DFT results

MACE-MPA-0 (machine-learned potential) gives Ba3Bi4O9 (space group R32) a lowest optical phonon at the zone centre (negative if imaginary) of 40.76 cm⁻¹.

PET-OMat-S (machine-learned potential) predicts that monoclinic BaPb16Sr7 (space group Pm, monoclinic) has a lowest optical phonon at the zone centre (negative if imaginary) of 17.05 cm⁻¹.

r2SCAN+D3(BJ) gives K2Na2SnO4 (space group C2/m) a lowest optical phonon at the zone centre (negative if imaginary) of 121.0 cm⁻¹, a mean electronic relative permittivity of 3.147 and a long-wavelength refractive index (mean over directions) of 1.774.

SOGGA predicts that orthorhombic CoMn (space group Pmma, orthorhombic) (2 GPa) has a lowest optical phonon at the zone centre (negative if imaginary) of 164.3 cm⁻¹.

MEAM (force field) predicts that tetragonal MoPd4 (space group I4/m, tetragonal) (+2% (001) biaxial strain) has a lowest optical phonon at the zone centre (negative if imaginary) of 114.9 cm⁻¹.

PET-OMat-S+D3(BJ) (machine-learned potential) predicts that Ga2TeS (space group P63mc) (at 3 GPa) has a lowest optical phonon at the zone centre (negative if imaginary) of 26.40 cm⁻¹.

PET-OMat-S+D3(BJ) (machine-learned potential) predicts that Ga4AlPAs4 (space group R3m) (-2.25% biaxial strain in the (0001) plane) has a lowest optical phonon at the zone centre (negative if imaginary) of 41.43 cm⁻¹.

GFN1-xTB (tight binding) gives monoclinic Al4As4Ga2NP (space group Cm, monoclinic) a lowest optical phonon at the zone centre (negative if imaginary) of 54.44 cm⁻¹.

SevenNet-l3i5 (machine-learned potential) gives half-Heusler GeIrTa a lowest optical phonon at the zone centre (negative if imaginary) of 148.8 cm⁻¹.

PBEsol gives trigonal Ag2BaP2Sr (space group P-3m1, trigonal) (-3.6% (0001) biaxial strain) a lowest optical phonon at the zone centre (negative if imaginary) of 78.93 cm⁻¹.

SevenNet-0+D3(BJ) (machine-learned potential) gives trigonal BiCl6In (space group P312, trigonal) a lowest optical phonon at the zone centre (negative if imaginary) of 23.69 cm⁻¹.

PBEsol predicts that tetragonal GaMoNbSc (space group P4mm, tetragonal) (+1% (110) biaxial strain) has a lowest optical phonon at the zone centre (negative if imaginary) of 115.5 cm⁻¹.